DFT results

1. chalcopyrite BeGeN2: DFT (LDA) hole conductivity effective mass (directional harmonic mean) 0.527 m_e